Computed values

Q: What does DFT (r2SCAN) give for Mg on Ga's site with added H near the interface of pseudomorphic Al0.25Ga0.75N on GaN(0001) (3.7 Å into the GaN from interface 1, the Ga face, (0001), of GaN against Al0.25Ga0.75N) (remark: one site in one model; this method missed its lab check)?
A: The N-H bond length, charge state 0 is 1.024 Å, the harmonic-approximation N-H stretch wavenumber ν̃ at q = 0 is 3333 cm⁻¹, the anharmonically corrected N-H stretching frequency, q = 0 is 3164 cm⁻¹, the harmonic N–²H stretching frequency, charge state 0 is 2436 cm⁻¹ and the anharmonic N-D stretch wavenumber at charge state 0 is 2345 cm⁻¹.